When an As vacancy near the interface of Al2O3 on Ga-terminated GaAs(001) (4.7 Å into the GaAs from interface 1, the upper cation-terminated (001) face of GaAs against Al2O3, at a site bonded to 4 Ga) is calculated with HISS (remark: one site in one model; a metastable level in HSE06; the defect moves or rebonds away from this site; the same calculation in HSE06 missed its lab check), the Fermi level position above the GaAs VBM where the stable charge state changes between -1 and -2 is 1.30 eV and the Fermi level position above the GaAs VBM where the stable charge state changes between -2 and -3 is 0.73 eV.